At the r2SCAN+rVV10 level, Cs2AgNbSe4 (Fddd) shows a density of 4.70 g/cm³, an energy above competing phases of -24 meV/atom and a cohesive energy of 3.90 eV/atom.
At the r2SCAN level, Cu4ZrTe4 (I-42m) shows a density of 6.36 g/cm³, an energy above competing phases of 43 meV/atom and a cohesive energy of 3.76 eV/atom.
According to r2SCAN+rVV10, Ag16Sn7RuTe8S16 (P1) has a density of 5.62 g/cm³, an energy above competing phases of 104 meV/atom and a cohesive energy of 3.36 eV/atom.
According to r2SCAN, Mg2Ag3Ga (Cmmm) has a density of 7.00 g/cm³, an energy above competing phases of 23 meV/atom, a cohesive energy of 2.61 eV/atom and a states at Fermi level of 0.26 per eV per atom.
At the PBEsol level, UCo3Si2 (C2/m) shows a density of 9.95 g/cm³, an energy above competing phases of 50 meV/atom and a states at Fermi level of 0.75 per eV per atom.
According to r2SCAN, Zr2N (Pn-3m) (no spin) has a density of 5.63 g/cm³, a cohesive energy of 6.22 eV/atom and a states at Fermi level of 1.036 per eV per atom.
At the r2SCAN level, SrZn2O3 (Cmc21) shows a density of 5.21 g/cm³, an energy above competing phases of 23 meV/atom and a cohesive energy of 4.28 eV/atom.
At the r2SCAN+rVV10 level, Sb4Te2S (R-3m) shows a density of 6.01 g/cm³, an energy above competing phases of 14 meV/atom, a cohesive energy of 2.85 eV/atom and a states at Fermi level of 0.01 per eV per atom.
At the r2SCAN level, BaTa2O6 (Pbam) shows a density of 7.92 g/cm³, an energy above competing phases of -47 meV/atom and a cohesive energy of 7.17 eV/atom. In the lab, BaTa2O6 (hexagonal, P6/mmm) shows a density of 7.65 g/cm³ (experimental density).
According to HSEsol, CuTi16Sn3O40 (P1) has a density of 4.86 g/cm³ and an energy above competing phases of 71 meV/atom.
At the r2SCAN+rVV10 level, Cu2CdSn3S8 (P4332) shows a density of 4.92 g/cm³, an energy above competing phases of -12 meV/atom and a cohesive energy of 3.73 eV/atom.
According to r2SCAN, ScRh4Si2 (P42/mnm) has a density of 8.19 g/cm³, a cohesive energy of 5.89 eV/atom and a states at Fermi level of 0.419 per eV per atom.
At the r2SCAN+rVV10 level, Cu3GeO4 (Pmn21) shows a density of 6.00 g/cm³, an energy above competing phases of 133 meV/atom, a cohesive energy of 4.46 eV/atom and a states at Fermi level of 0.44 per eV per atom.
According to r2SCAN+rVV10, Cu2BeSiTe4 (I-42m) has a density of 5.64 g/cm³, an energy above competing phases of 33 meV/atom and a cohesive energy of 3.52 eV/atom.
At the LDA level, Bi3Te4 (R-3m) shows a density of 8.31 g/cm³, an energy above competing phases of 45 meV/atom and a states at Fermi level of 0.45 per eV per atom.
At the r2SCAN level, ε-niobium mononitride shows a density of 8.29 g/cm³, a cohesive energy of 6.77 eV/atom and a states at Fermi level of 0.439 per eV per atom. Experimentally, NbN (fcc, Fm-3m) has a density of 8.4 g/cm³ (298 K). Experimentally, NbN (phase not stated) has a cohesive energy of 347 kcal/mol.
According to r2SCAN, RbLiZn2O3 (P42/mnm) has a density of 4.96 g/cm³, an energy above competing phases of -14 meV/atom and a cohesive energy of 3.65 eV/atom.
At the r2SCAN level, wurtzite-stannite Cu2CdSiSe4 shows a density of 5.40 g/cm³, an energy above competing phases of -2 meV/atom and a cohesive energy of 3.43 eV/atom.
At the r2SCAN+U level, BaMg2(PO4)2 (I41/acd) shows a density of 4.23 g/cm³ and an energy above competing phases of 22 meV/atom.
At the r2SCAN+rVV10 level, EuO(NO3) (Aem2) shows a density of 5.13 g/cm³, an energy above competing phases of -13 meV/atom and a cohesive energy of 4.70 eV/atom.
According to r2SCAN+rVV10, Ag2InGaS4 (I-4) has a density of 4.83 g/cm³, an energy above competing phases of 0 meV/atom and a cohesive energy of 3.63 eV/atom.
According to r2SCAN+rVV10, Ba4PtO6 (R-3c) has a density of 7.37 g/cm³, an energy above competing phases of -31 meV/atom and a cohesive energy of 5.36 eV/atom.
According to r2SCAN, La4Pb3 (I-43d) has a density of 7.98 g/cm³, an energy above competing phases of -33 meV/atom, a cohesive energy of 4.30 eV/atom and a states at Fermi level of 0.05 per eV per atom.
At the r2SCAN+rVV10 level, magnesium scandium sulfide (Fd-3m) shows a density of 2.69 g/cm³, an energy above competing phases of -6 meV/atom and a cohesive energy of 5.28 eV/atom.
According to r2SCAN+rVV10, Y4ZnTe3 (Cmcm) has a density of 6.05 g/cm³, an energy above competing phases of 41 meV/atom, a cohesive energy of 4.59 eV/atom and a states at Fermi level of 0.50 per eV per atom.
According to r2SCAN+rVV10, SrPtCd2 (Cmcm) has a density of 8.97 g/cm³, an energy above competing phases of -15 meV/atom, a cohesive energy of 3.27 eV/atom and a states at Fermi level of 0.50 per eV per atom.
At the r2SCAN level, LiYNi2Ge2 (Pmc21) shows a density of 6.33 g/cm³, an energy above competing phases of 41 meV/atom, a cohesive energy of 4.39 eV/atom and a states at Fermi level of 0.52 per eV per atom.
According to PBEsol, HgTi3N2 (P63/mmc) has a density of 8.35 g/cm³, an energy above competing phases of 14 meV/atom and a states at Fermi level of 0.28 per eV per atom.
According to r2SCAN, V9Fe3Ga4 (Pm) has a density of 7.24 g/cm³, an energy above competing phases of 44 meV/atom, a cohesive energy of 4.41 eV/atom and a states at Fermi level of 0.63 per eV per atom.
At the r2SCAN+U level, alpha-vanadia (Pmmn) shows a density of 3.38 g/cm³ and an energy above competing phases of 11 meV/atom. In the lab, V2O5 (Pmmn) shows a density of 3.36 g/cm³ (orthorhombic).
According to r2SCAN, Pd5AuTe (P4/mmm) has a density of 11.80 g/cm³, an energy above competing phases of 2 meV/atom, a cohesive energy of 3.93 eV/atom and a states at Fermi level of 0.46 per eV per atom.
At the r2SCAN level, YCrO4F (C2/m) shows a density of 3.56 g/cm³, an energy above competing phases of 4 meV/atom and a cohesive energy of 5.70 eV/atom.